Simulation summary

Q: What does DFT-r2SCAN give for TlBa$_4$InTa$_2$O$_{12}$ (space group R$\bar{3}$)?
A: The ρ$_{calc}$ is 8.06 g cm⁻³, the ΔE vs. competing phases is 2 meV per atom and the E$_{coh}$ is 5.93 eV/atom.

Q: What does r2SCAN+rVV10 give for Cs$_3$BiSe$_4$ (space group P2$_1$2$_1$2$_1$)?
A: The ρ$_{calc}$ is 4.75 g cm⁻³, the ΔE vs. competing phases is 41 meV per atom and the E$_{coh}$ is 2.97 eV/atom.

Task: estimate the DFT-r2SCAN result for Zr$_5$Sn$_3$N (space group P6$_3$/mcm).
Answer: ρ$_{calc}$ 7.68 g cm⁻³, ΔE vs. competing phases -18 meV per atom, E$_{coh}$ 5.73 eV/atom and N(E$_F$) 0.50 per eV per atom

Task: estimate the optB86b-vdW result for TaMoSe (space group P4/nmm).
Answer: ρ$_{calc}$ 10.74 g cm⁻³ and N(E$_F$) 0.593 per eV per atom